CHCCHC(ads) → CCHC(ads) + CH(ads) on O-covered Ir(111), initial O coverage 5.8 atoms nm⁻², A = 1.03 nm²
functional: RPBE//rev-vdW-DF2
remark: the barrier may be too high, as the path starts above the reactants' lowest state; the layer rearranges into a higher form than its reference, and a lower one may exist
E$_{TS}$ − E$_{IS}$, with the adsorbed reactant as initial state: 1.68 eV
reverse activation energy relative to the separately adsorbed products: 1.56 eV

the reaction N2H4* → 2 NH2* on Ru(0001) precovered with 2.9 PF3 per nm², 1.02 nm² cell
functional: rev-vdW-DF2
remark: this method missed its lab check on clean surfaces' barriers
E$_{TS}$ − E$_{IS}$, with the adsorbed reactant as initial state: 0.45 eV
reverse activation energy relative to the separately adsorbed products: 1.96 eV
E$_{TS}$(covered) − E$_{TS}$(clean), both relative to the gas phase: -0.16 eV